Calculated properties

## TiZn2In (P4/mmm)
isotropic Eliashberg theory in r2SCAN results
superconducting temperature by isotropic Eliashberg theory in r2SCAN: 0.0 K

## Ti4ZnGa5 (P4/m, tetragonal)
isotropic Eliashberg theory in r2SCAN results
superconducting temperature by isotropic Eliashberg theory in r2SCAN: 0.0 K

## Ti2ZnN (Cmcm)
isotropic Eliashberg theory in r2SCAN results
superconducting temperature by isotropic Eliashberg theory in r2SCAN: 0.9 K

## TiAsTe (Immm, orthorhombic)
isotropic Eliashberg theory in r2SCAN results
superconducting temperature by isotropic Eliashberg theory in r2SCAN: 0.0 K

## W2CoB2 (Immm, orthorhombic)
isotropic Eliashberg theory in r2SCAN results
superconducting temperature by isotropic Eliashberg theory in r2SCAN: 0.1 K

## TiNbAs (Pnma, orthorhombic)
isotropic Eliashberg theory in r2SCAN results
superconducting temperature by isotropic Eliashberg theory in r2SCAN: 0.1 K

## Ti3C2N (Immm, orthorhombic)
isotropic Eliashberg theory in r2SCAN results
superconducting temperature by isotropic Eliashberg theory in r2SCAN: 0.5 K